We ran r2SCAN+rVV10 on P42/nmc-phase Hf0.5Zr0.5O2 whose cation sites are 3.12% Sr and whose O sites are 1.56% vacant, the vacancies compensating the dopant (lattice-matched to the polar phase's (111) plane under +2% biaxial strain, own minimum-energy orientation, cation disorder from a single Zr16Hf15SrO63 SQS) (remark: the tetragonal cell is distorted, and is tetragonal only on average) and found that its density is 7.972 g/cm³ and its effective polar phonon frequency is 217 cm-1.

When Ga and La co-doped wurtzite AlN (8.33% and 8.33% of cation sites, respectively) (fully relaxed, single Al40Ga4La4N48 SQS) is calculated with r2SCAN+rVV10, the density is 4.005 g/cm³, the effective polar phonon frequency (perpendicular to c) is 577 cm-1 and the effective polar phonon frequency (along c) is 533 cm-1.

We ran r2SCAN+rVV10 on wz-AlN with a cation-site Lu concentration of 33.3% (film orientation (0001), +2% biaxial strain, Al32Lu16N48 simulation cell, one quasi-random structure) and found that its density is 6.081 g/cm³, its effective polar phonon frequency (perpendicular to c) is 557 cm-1 and its effective polar phonon frequency (along c) is 449 cm-1.

When solid Ti(hmds)(C5H5)Cl2 (molecular solid, space group: P-1, formula units per primitive cell: 2) is calculated with rev-vdW-DF2, the density is 1.400 g/cm³.

When polar orthorhombic (Pca21) HfO2 with La on 6.25% of the cation sites and compensating vacancies on 1.56% of the O sites ((111) film at +1% biaxial strain, one quasi-random Hf30La2O63 cell) is calculated with r2SCAN+rVV10, the density is 10.082 g/cm³ and the effective polar phonon frequency is 285 cm-1.

When solid Ti(C16H22N2Si)(NMe2)2 (C16H22N2Si has SMILES Cc1c(C)c(C)[c-]([Si](C)(C)[N-]c2ccccn2)c1C) (molecular solid, space group: P21/c, formula units per primitive cell: 4) is calculated with rev-vdW-DF2, the density is 1.263 g/cm³ and the lattice constant along the unique axis is 16.931 Å.

We ran rev-vdW-DF2 on solid Ta2(OiPr)8(OMe)2 (molecular solid, space group: P-1, formula units per primitive cell: 1) and found that its density is 1.647 g/cm³ and its lowest optical phonon wavenumber at Γ is 28 cm-1.

When polar orthorhombic (Pca21) ZrO2 with Ba on 6.25% of the cation sites and compensating vacancies on 3.12% of the O sites ((001) film at +2% biaxial strain, one quasi-random Zr30Ba2O62 cell) is calculated with r2SCAN+rVV10, the density is 5.842 g/cm³ and the effective polar phonon frequency is 265 cm-1.

When the tetragonal P42/nmc phase of HfO2 with Gd (6.25% of cation sites) and Sc (6.25% of cation sites), charge-balanced by vacancies on 3.12% of the O sublattice (fully relaxed, single Hf28Gd2Sc2O62 SQS) is calculated with r2SCAN+rVV10 (remark: the tetragonal cell is distorted, and is tetragonal only on average), the density is 9.964 g/cm³ and the effective polar phonon frequency is 269 cm-1.

When Pca2₁ ZrO2 with Y on 6.25% and Nb on 6.25% of the cation sites (film orientation (001), +2% biaxial strain, Zr28Y2Nb2O64 simulation cell, one quasi-random structure) is calculated with r2SCAN+rVV10, the density is 5.839 g/cm³ and the effective polar phonon frequency is 277 cm-1.

When beryllium-doped HfO2 in the polar Pca2_1 phase, Be on 3.12% of cation sites with compensating V_O on 1.56% of O sites (film orientation (001), 0% biaxial strain, Hf31BeO63 simulation cell, one quasi-random structure) is calculated with r2SCAN+rVV10, the density is 10.260 g/cm³ and the effective polar phonon frequency is 309 cm-1.

When solid Sn(C6H6NSe)(Me)2Cl (C6H6NSe has SMILES Cc1cccnc1[Se-]) (molecular solid, space group: P21/c, formula units per primitive cell: 4) is calculated with rev-vdW-DF2, the density is 2.064 g/cm³ and the lattice constant along the unique axis is 9.897 Å.

We ran r2SCAN+rVV10 on strontium-doped HfO2 in the polar Pca2_1 phase, Sr on 6.25% of cation sites with compensating V_O on 3.12% of O sites (film orientation (001), -2% biaxial strain, Hf30Sr2O62 simulation cell, one quasi-random structure) and found that its density is 10.341 g/cm³ and its effective polar phonon frequency is 317 cm-1.

We ran RPBE on rescaled r2SCAN cells on amorphous Ta75Si25 (without spin) (remark: not checked against measurements; a learned potential made the glass) and found that its density is 13.50 g/cm³.

We ran rev-vdW-DF2 on solid Y(C5Me5)2(C6H8N) (C6H8N has SMILES Cc1ccc(C)[n-]1) (molecular crystal, space group P21/c, 4 formula units per primitive cell) and found that its density is 1.334 g/cm³ and its lattice constant along the unique axis is 15.190 Å.

We ran r2SCAN+rVV10 on gadolinium- and germanium-doped Pca2_1 HfO2 with the two dopants on 12.5% and 6.25% of the cation sites respectively and 3.12% of the O sites vacant for charge compensation (fully relaxed, single Hf26Gd4Ge2O62 SQS) and found that its density is 9.796 g/cm³ and its effective polar phonon frequency is 288 cm-1.

We ran r2SCAN+rVV10 on wurtzite Al0.75Sc0.25N with Zn on 8.33% of the cation sites and Zr on 8.33% of the cation sites (stress-free, one quasi-random Al28Sc12Zr4Zn4N48 cell) and found that its density is 3.822 g/cm³, its effective polar phonon frequency (perpendicular to c) is 588 cm-1 and its effective polar phonon frequency (along c) is 463 cm-1.

When P42/nmc-phase ZrO2 whose cation sites are 6.25% Gd and whose O sites are 1.56% vacant, the vacancies compensating the dopant (lattice-matched to the polar phase's (111) plane under +1% biaxial strain, own minimum-energy orientation, cation disorder from a single Zr30Gd2O63 SQS) is calculated with r2SCAN+rVV10, the density is 6.149 g/cm³ and the effective polar phonon frequency is 199 cm-1.

When Sn-doped wurtzite Zn0.67Mg0.33O with Sn on 4.17% of cation sites and charge-compensating vacancies on 4.17% of cation sites (fully relaxed, single Zn28Mg16Sn2O48 SQS) is calculated with r2SCAN+rVV10, the density is 4.778 g/cm³, the effective polar phonon frequency (perpendicular to c) is 439 cm-1 and the effective polar phonon frequency (along c) is 321 cm-1.

We ran r2SCAN+rVV10 on P21/c HfO2 with 12.5% of the cations replaced by Te (fully relaxed, single Hf28Te4O64 SQS) and found that its density is 9.648 g/cm³ and its effective polar phonon frequency is 313 cm-1.

We ran PBEsol on random vacancies on the Mo sublattice of Mo2N (dimolybdenum nitride) (No. 141) (c = 6.2/100 per lattice site, or 9% relative to Mo sites only) (remark: the perfect host distorts too; even the perfect host changes shape in PBEsol, so it may not keep this structure) and found that its density is 8.99 g/cm³ and its volume change from the perfect crystal with as many sites (uncertain by 0.5 points or more) is -2.7 %.

When wz-Al0.83Sc0.17N with a cation-site Lu concentration of 4.17% (fully relaxed, single Al38Sc8Lu2N48 SQS) is calculated with r2SCAN+rVV10, the density is 3.729 g/cm³, the effective polar phonon frequency (perpendicular to c) is 631 cm-1 and the effective polar phonon frequency (along c) is 541 cm-1.

We ran r2SCAN+rVV10 on wurtzite Al0.75Sc0.25N doped with O (12.5% of anion sites), charge-compensated by cation vacancies (4.17% of cation sites) (fully relaxed, single Al34Sc12N42O6 SQS) and found that its density is 3.301 g/cm³, its effective polar phonon frequency (perpendicular to c) is 615 cm-1 and its effective polar phonon frequency (along c) is 500 cm-1.

We ran PBEsol on C atoms dispersed at random in the lattice interstices of TiSi2 (titanium disilicide) (No. 70) (defect-to-lattice-site ratio 11.9:100) (remark: a cell changed shape, which a film might not allow) and found that its density is 4.18 g/cm³ and its volume change from the perfect crystal with as many sites (uncertain by 0.5 points or more) is 4.0 %.

When Pca2_1 Hf0.5Zr0.5O2:La with 6.25% La on the cation sublattice and 1.56% compensating plus 1.56% uncompensated V_O on the O sublattice (fully relaxed, single Hf15Zr15La2O62 SQS) is calculated with r2SCAN+rVV10, the density is 8.105 g/cm³.

When anti-site disordering in TiAl (titanium monoaluminide) (No. 123) (chemical long-range order 0.00 on a scale from 0 for random to 1 for ordered) is calculated with PBEsol, the density is 3.87 g/cm³ and the volume change from the perfect crystal with as many sites (uncertain by 0.5 points or more) is 1.8 %.

We ran r2SCAN+rVV10 on magnesium-doped ZrO2 in the polar Pca2_1 phase, Mg on 3.12% of cation sites with compensating V_O on 1.56% of O sites (film orientation (001), -1% biaxial strain, Zr31MgO63 simulation cell, one quasi-random structure) and found that its density is 5.992 g/cm³ and its effective polar phonon frequency is 312 cm-1.

We ran r2SCAN+rVV10 on wz-AlN with a cation-site Gd concentration of 33.3% (film orientation (0001), -3% biaxial strain, Al32Gd16N48 simulation cell, one quasi-random structure) and found that its density is 5.688 g/cm³, its effective polar phonon frequency (perpendicular to c) is 525 cm-1 and its effective polar phonon frequency (along c) is 488 cm-1.

When P42/nmc-phase ZrO2 whose cation sites are 6.25% Sc and whose O sites are 1.56% vacant, the vacancies compensating the dopant (lattice-matched to the polar phase's (001) plane under -2% biaxial strain, own minimum-energy orientation, cation disorder from a single Zr30Sc2O63 SQS) is calculated with r2SCAN+rVV10, the density is 6.089 g/cm³ and the effective polar phonon frequency is 249 cm-1.

When wurtzite-type Al0.67Sc0.33N doped with calcium on 2.08% of the cation sites and oxygen on 2.08% of the anion sites (fully relaxed, single Al31Sc16CaN47O SQS) is calculated with r2SCAN+rVV10, the density is 3.385 g/cm³, the effective polar phonon frequency (perpendicular to c) is 607 cm-1 and the effective polar phonon frequency (along c) is 478 cm-1.

We ran r2SCAN+rVV10 on scandium-doped HfO2 in the polar Pca2_1 phase, Sc on 12.5% of cation sites with compensating V_O on 3.12% of O sites (film orientation (111), +2% biaxial strain, Hf28Sc4O62 simulation cell, one quasi-random structure) and found that its density is 9.480 g/cm³ and its effective polar phonon frequency is 284 cm-1.

When Pca2₁ Hf0.25Zr0.75O2 with 6.25% Ge on the cation sites (fully relaxed, single Zr23Hf7Ge2O64 SQS) is calculated with r2SCAN+rVV10, the density is 6.965 g/cm³ and the effective polar phonon frequency is 292 cm-1.